DFT results

According to DFT (PBEsol), Zr3Zn (Pmm2) (remark: doubtful) has a Fermi velocity averaged over the Fermi surface of 2.342 10⁵ m/s.

According to DFT (PBE), AgTi2 (I4/mmm, no. 139) (with the lattice vectors of Zr2Ag) has a Fermi velocity averaged over the Fermi surface of 3.029 10⁵ m/s.

At the DFT (PBE) level, CrRu2Si (Fm-3m) (remark: not the ground state) shows a Fermi velocity averaged over the Fermi surface of 1.256 10⁵ m/s and a highest spin magnetic moment among all atomic sites of 2.129 μB.

At the DFT (PBEsol) level, L11 NiCu (R-3m) shows a Fermi velocity averaged over the Fermi surface of 3.516 10⁵ m/s and a highest spin magnetic moment among all atomic sites of 0.094 μB.

According to revTPSS, MoVN2 (P4/mmm, no. 123) (remark: doubtful) has a Fermi velocity averaged over the Fermi surface of 3.838 10⁵ m/s.

According to PBEsol+D3, InLaN2 (P4/mmm, no. 123) (pressurized to 12 GPa) (remark: doubtful) has a Fermi velocity averaged over the Fermi surface of 3.381 10⁵ m/s.

At the PBE+rVV10L level, TaN (P63/mmc, no. 194) (remark: doubtful) shows a Fermi velocity averaged over the Fermi surface of 4.128 10⁵ m/s.

According to DFT-LDA, L12 Ni3Ge has a Fermi velocity averaged over the Fermi surface of 1.655 10⁵ m/s.

According to DFT-LDA, ordered Ta0.5Nb0.5C (P4/mmm, no. 123) (remark: doubtful) has a Fermi velocity averaged over the Fermi surface of 8.436 10⁵ m/s.

According to DFT (PBEsol), In2NSb (R3m, no. 160) (remark: doubtful) has a Fermi velocity averaged over the Fermi surface of 5.201 10⁵ m/s.

At the rev-vdW-DF2 level, HfSiC2 (Pmm2) (remark: doubtful) shows a Fermi velocity averaged over the Fermi surface of 5.849 10⁵ m/s.

According to r2SCAN meta-GGA, L11 PtCu (R-3m) (-0.5% biaxial strain in the (0001) plane) has a Fermi velocity averaged over the Fermi surface of 8.234 10⁵ m/s, a strain energy per atom of 1.011 meV/atom and a ⟨σ∥⟩ (tension positive) of -2.038 GPa.

At the MS2 level, LiInSe (P4/mmm, no. 123) (remark: doubtful) shows a Fermi velocity averaged over the Fermi surface of 7.250 10⁵ m/s.

At the DFT (PBE) level, SnInAg2 (P-6m2, no. 187) (remark: doubtful) shows a Fermi velocity averaged over the Fermi surface of 9.363 10⁵ m/s.

According to DFT (PBE), CdSe (Fm-3m, no. 225) has a Fermi velocity averaged over the Fermi surface of 4.124 10⁵ m/s, a G_VRH of 27.39 GPa, a modulus of elasticity (Hill average) of 71.46 GPa, an elastic modulus C11 of 102.8 GPa, an elastic modulus C12 of 40.08 GPa and an elastic modulus C44 of 25.01 GPa. As measured, CdSe (P63mc) has a shear modulus of 15.3 GPa and a Young's modulus of 50 GPa.

According to PBE+D3(BJ), SnSbBr (P3m1, no. 156) has a Fermi velocity averaged over the Fermi surface of 3.964 10⁵ m/s.

At the DFT (PBE) level, SnGaCo2 (P4/mmm, no. 123) (pressurized to 6 GPa) shows a Fermi velocity averaged over the Fermi surface of 4.778 10⁵ m/s and a highest spin magnetic moment among all atomic sites of 0.698 μB.

According to DFT (PBEsol), CoTa (P-6m2, no. 187) has a Fermi velocity averaged over the Fermi surface of 2.781 10⁵ m/s, a near-EF spin polarization of -19.32 % and a highest spin magnetic moment among all atomic sites of 0.727 μB.

According to r2SCAN meta-GGA, PtPdPI (P3m1, no. 156) (with the lattice vectors of PdPtAsI) (remark: doubtful) has a Fermi velocity averaged over the Fermi surface of 3.443 10⁵ m/s.

According to r2SCAN meta-GGA, rock-salt CdTe (Fm-3m, no. 225) ((001) biaxial strain, ε = +0.5%) has a Fermi velocity averaged over the Fermi surface of 4.530 10⁵ m/s, a strain energy per atom of 0.424 meV/atom and a ⟨σ∥⟩ (tension positive) of 0.499 GPa.

At the DFT-LDA level, L12 FeNi3 (Pm-3m, no. 221) ((001) biaxial strain, ε = +3%) (remark: doubtful) shows a Fermi velocity averaged over the Fermi surface of 2.634 10⁵ m/s.

At the rSCAN level, GaAgOTe (R3m, no. 160) (pressurized to 2 GPa) (remark: doubtful) shows a Fermi velocity averaged over the Fermi surface of 6.614 10⁵ m/s.

According to r2SCAN meta-GGA, Mo2NbZr (P2/m, no. 10) (remark: doubtful) has a Fermi velocity averaged over the Fermi surface of 4.621 10⁵ m/s.

According to DFT (PBEsol), L12 Pt3Ni (Pm-3m, no. 221) (remark: doubtful) has a Fermi velocity averaged over the Fermi surface of 2.945 10⁵ m/s.